Computed values

With r2SCAN ΔSCF, we obtain for InGaZnO4 with an amorphous structure (melt-quench model no. 4, without defects) (remark: such values missed their lab check; a learned potential made the glass) a change in the site-averaged binding-energy spacing ΔEB(O 1s − In 3d) on going from crystalline In2O3 to the sample of 0.22 eV, a shift in the mean binding-energy separation (O 1s minus Ga 2p) with respect to crystalline β-Ga2O3 of -0.25 eV and a change in the site-averaged binding-energy spacing ΔEB(O 1s − Zn 2p) on going from crystalline ZnO to the sample of -0.45 eV.